At the r²SCAN level, Be on Ga's site next to a vacancy of N in wurtzite GaN [P63mc] (net spin 0 μB at charge +2 and 1 μB at charge +1) (remark: one charge is never the lowest (negative U)) shows a ΔQ in the one-dimensional configuration coordinate diagram (+2/+1) of 4.08 amu^½ Å and a largest shift in atomic position between the relaxed +2 and +1 charge states of 0.28 angstrom.
At the HSE level, a Fe dopant on a Hf site (Fe_Hf) in HfSiO4 [I41/amd] (net spin 7 μB at charge +1 and 6 μB at charge 0, in a metastable form at charge 0) shows a ΔQ in the one-dimensional configuration coordinate diagram (+1/0) of 4.04 amu^½ Å and a largest shift in atomic position between the relaxed +1 and 0 charge states of 0.41 angstrom.
According to DD-r²SCAN, an Au substitutional (Au_C) in diamond (C) (net spin 2 μB at charge +1 and 3 μB at charge 0) (remark: the spin is unsure) has a ΔQ in the one-dimensional configuration coordinate diagram (+1/0) of 1.09 amu^½ Å and a largest shift in atomic position between the relaxed +1 and 0 charge states of 0.08 angstrom.
At the HSE level, a Ni dopant on a Ti site (Ni_Ti) in anatase TiO2 (net spin 1 μB at charge +1 and 0 μB at charge 0) (remark: the same atoms are lower as another defect) shows a ΔQ in the one-dimensional configuration coordinate diagram (+1/0) of 2.58 amu^½ Å and a largest shift in atomic position between the relaxed +1 and 0 charge states of 0.28 angstrom.
According to r²SCAN, a W dopant on an Al site (W_Al) in wurtzite AlN (net spin 4 μB at charge -1 and 5 μB at charge -2) has a ΔQ in the one-dimensional configuration coordinate diagram (-1/-2) of 5.02 amu^½ Å and a largest shift in atomic position between the relaxed -1 and -2 charge states of 0.33 angstrom.
According to HSE, a pair made of a C dopant on an O site and Cu in an interstitial position (C_O–Cu_i) in alpha-quartz SiO2 [P3221] (net spin 2 μB at charge +1 and 1 μB at charge 0) (remark: the spin is unsure) has a ΔQ in the one-dimensional configuration coordinate diagram (+1/0) of 8.53 amu^½ Å and a largest shift in atomic position between the relaxed +1 and 0 charge states of 0.99 angstrom.
At the HSE level, hydrogen interstitial near the heterointerface of an amorphous Al2O3 film on amorphous Si3N4 (2.3 Å into the amorphous Si3N4 from interface 2, bonded to 1 N at charge +1, bonded to 1 Al + 1 Si at charge -1) (remark: one site in one model; a metastable level; the H stays a proton, with its electrons on the stack's own atoms; its depth differs with its charge; this method missed its lab check; includes rebonding) shows a ΔQ = (Σ m_i ΔR_i²)^½ between charge states 0 and -1 of 11.7 amu^½ Å.
According to HSE, SiO2/Si(111) interface with a nearby oxygen vacancy (4.5 Å into the amorphous SiO2 from interface 1, at a site bonded to 2 Si) (remark: one site in one model; one charge is only metastable; this method missed its lab check; includes rebonding) has a ΔQ = (Σ m_i ΔR_i²)^½ between charge states +1 and 0 of 10.5 amu^½ Å.
At the DD-r²SCAN level, P on C's site next to interstitial H in 4H-SiC [P63mc] (on the quasi-cubic site of C, net spin 0 μB at charge +2 and 1 μB at charge +1, in a metastable form at charge +1) (remark: one charge is never the lowest (negative U); it has rearranged away from the named sites; the pair isn't bound at some charges) shows a ΔQ in the one-dimensional configuration coordinate diagram (+2/+1) of 1.32 amu^½ Å and a largest shift in atomic position between the relaxed +2 and +1 charge states of 0.47 angstrom.
According to HSE, an O vacancy (V_O) in bromellite (BeO) (net spin 1 μB at charge -1 and 0 μB at charge -2) (remark: one charge is never the lowest (negative U)) has a ΔQ in the one-dimensional configuration coordinate diagram (-1/-2) of 3.35 amu^½ Å and a largest shift in atomic position between the relaxed -1 and -2 charge states of 0.58 angstrom.
At the HSE level, a Ca dopant on an In site (Ca_In) in cubic In2O3 (on the In site with 6 O neighbours at a mean 2.18 Å, net spin 1 μB at charge 0 and 0 μB at charge -1) (remark: the same atoms are lower as another defect) shows a ΔQ in the one-dimensional configuration coordinate diagram (0/-1) of 3.14 amu^½ Å and a largest shift in atomic position between the relaxed 0 and -1 charge states of 0.23 angstrom.
According to HSE, Al on Zn's site next to a vacancy of Ga in InGaZnO4 [P2/m] (with its cations ordered, net spin 1 μB at charge +1 and 0 μB at charge 0) (remark: one charge is never the lowest (negative U)) has a ΔQ in the one-dimensional configuration coordinate diagram (+1/0) of 3.82 amu^½ Å and a largest shift in atomic position between the relaxed +1 and 0 charge states of 0.31 angstrom.
At the HSE level, O interstitial near the o-Hf0.5Zr0.5O2(100)/a-Al2O3 interface (4.1 Å into the amorphous Al2O3 from interface 1, bonded to 3 Al at charge 0, bonded to 3 Al at charge -2) (remark: one site in one model; the defect moves or rebonds away from this site; this method missed its lab check; includes rebonding) shows a ΔQ = (Σ m_i ΔR_i²)^½ between charge states 0 and -2 of 14.3 amu^½ Å.
At the DD-r²SCAN level, Al on Si's site next to Al on Si's site in diamond cubic Si [Fd-3m] (net spin 1 μB at charge -1 and 0 μB at charge -2) (remark: the pair isn't bound at some charges) shows a ΔQ in the one-dimensional configuration coordinate diagram (-1/-2) of 1.30 amu^½ Å and a largest shift in atomic position between the relaxed -1 and -2 charge states of 0.09 angstrom.
At the DD-r²SCAN level, a pair made of an O vacancy and a Zr vacancy (V_O–V_Zr) in ordered Hf0.5Zr0.5O2 [Pc] (on the O site with 1 Hf + 2 Zr neighbours at a mean 2.11 Å, net spin 0 μB at charge -2 and 1 μB at charge -3) shows a ΔQ in the one-dimensional configuration coordinate diagram (-2/-3) of 3.07 amu^½ Å and a largest shift in atomic position between the relaxed -2 and -3 charge states of 0.29 angstrom.
According to HSE, an As vacancy near the interface of pseudomorphic In0.5Al0.5As on In0.5Ga0.5As(001) (6.6 Å into the In0.5Ga0.5As from interface 1, at a site bonded to 2 Ga + 2 In) (remark: one site in one model; one charge is only metastable; the defect moves or rebonds away from this site; not converged with the cell's size; this method missed its lab check; includes rebonding) has a ΔQ = (Σ m_i ΔR_i²)^½ between charge states -1 and -3 of 12.6 amu^½ Å.
According to HSE, an O vacancy near the amorphous SiO2/β-Ga2O3(-201) interface (3.0 Å into the β-Ga2O3 from interface 2, at a site bonded to 4 Ga) (remark: one site in one model; includes a wider rearrangement of the stack; not converged with the cell's size; this method missed its lab check; includes rebonding) has a ΔQ = (Σ m_i ΔR_i²)^½ between charge states +2 and 0 of 27.8 amu^½ Å.
At the HSE level, interstitial oxygen near the interfaces of a ZrO2/SiO2 bilayer dielectric on Si(001) (0.2 Å into the amorphous SiO2 from interface 3, the second interface of SiO2 with ZrO2, bonded to 1 O + 2 Zr at charge 0, bonded to 2 Zr at charge -2) (remark: one site in one model; one charge is only metastable; the defect moves or rebonds away from this site; not converged with the cell's size; its depth differs with its charge; this method missed its lab check; includes rebonding) shows a ΔQ = (Σ m_i ΔR_i²)^½ between charge states 0 and -2 of 16.5 amu^½ Å.
At the HISS level, a pair made of a Mg dopant on a Ga site and H in an interstitial position (Mg_Ga–H_i) in zinc-blende GaAs [F-43m] (net spin 1 μB at charge -1 and 0 μB at charge -2, in a metastable form at charge -1) (remark: one charge is never the lowest (negative U); the pair isn't bound at some charges) shows a ΔQ in the one-dimensional configuration coordinate diagram (-1/-2) of 3.68 amu^½ Å and a largest shift in atomic position between the relaxed -1 and -2 charge states of 0.29 angstrom.
According to HSE, Au on Al's site in alpha-Al2O3 [R-3c] (net spin 1 μB at charge -1 and 0 μB at charge -2) has a ΔQ in the one-dimensional configuration coordinate diagram (-1/-2) of 6.34 amu^½ Å and a largest shift in atomic position between the relaxed -1 and -2 charge states of 0.43 angstrom.
According to r²SCAN, a Mg dopant on a Ge site (Mg_Ge) in α-quartz GeO2 [P3121] (net spin 4 μB at charge +2 and 3 μB at charge +1, in a metastable form at charge +2 and +1) (remark: the same atoms are lower as another defect; one charge would lose its carrier to a band) has a ΔQ in the one-dimensional configuration coordinate diagram (+2/+1) of 2.71 amu^½ Å and a largest shift in atomic position between the relaxed +2 and +1 charge states of 0.17 angstrom.
According to HSE, a Bi dopant on a Zr site (Bi_Zr) in monoclinic ZrO2 (net spin 0 μB at charge +1 and 1 μB at charge 0) (remark: one charge is never the lowest (negative U)) has a ΔQ in the one-dimensional configuration coordinate diagram (+1/0) of 1.52 amu^½ Å and a largest shift in atomic position between the relaxed +1 and 0 charge states of 0.14 angstrom.
At the DD-r²SCAN level, a vanadium dopant on a La site in A-type La2O3 (net spin 0 μB at charge +2 and 1 μB at charge +1) shows a ΔQ in the one-dimensional configuration coordinate diagram (+2/+1) of 2.94 amu^½ Å and a largest shift in atomic position between the relaxed +2 and +1 charge states of 0.19 angstrom.
According to DD-r²SCAN, N on O's site in rutile SnO2 [P42/mnm] (net spin 1 μB at charge 0 and 0 μB at charge -1) has a ΔQ in the one-dimensional configuration coordinate diagram (0/-1) of 2.40 amu^½ Å and a largest shift in atomic position between the relaxed 0 and -1 charge states of 0.12 angstrom.